Calculated properties

crystal & space group & case & theory & remark & volume per atom [Å³/atom] \\
\hline
(GaxSb1−x)2O3 (x = 0.625) & C2/m, monoclinic & random-alloy phase & DFT (r2SCAN) & The cell didn't keep the structure that is given, since its atoms moved up to 1.7 Å from their sites, so its values are those of a distorted form & 13 \\